revPBE predicts that YAP (yttrium monoaluminate) has an elastic stiffness constant C33 of 340 GPa, an elastic stiffness constant C44 of 125 GPa and an elastic stiffness constant C66 of 148 GPa.

HSE06 predicts that scheelite-type lithium gadolinium tetrafluoride has an optical dielectric constant of 2.22.